First-principles data

OH-terminated amorphous SiO2 (4.1 OH nm⁻²), reaction O-H* + HfCp2Cl2 → O-Hf(C5H5)Cl2* + CpH (HfCp2Cl2 = dichlorobis(cyclopentadienyl)hafnium), 1.45 nm² supercell
functional: ωB97M-V//r2SCAN+rVV10
remark: not checked against measurements; includes a surface proton's move; one patch of a glass that a learned potential made; the slab has a lower form
adsorbed-product state energy with respect to the isolated reactants: -1.18 eV
ΔE, separated reactants → separated products: -0.78 eV
desorption energy of the gaseous by-product: 0.40 eV

the reaction C2H5* → CH3CH* + H* on Si/Ti-terminated Ti5Si3(0001)
functional: rev-vdW-DF2
remark: not checked against measurements; the program warned about an electronic state
energy of reaction with all species adsorbed separately: -0.73 eV

elementary step cyclo-C6* → open-chain C6* over Ir(211), chain-C6: a chain of bare carbon atoms, ring-C6: a ring of bare carbon atoms
functional: RPBE//rev-vdW-DF2
remark: not checked against measurements
energy of reaction with all species adsorbed separately: -1.23 eV

clean Ru(0001) surface, reaction HexSH → C6H13S* + H* (by S-H scission; HexSH = hexanethiol), 1.01 nm² supercell
functional: rev-vdW-DF2//r2SCAN+rVV10
remark: not checked against measurements
adsorbed-product state energy with respect to the isolated reactants: -3.32 eV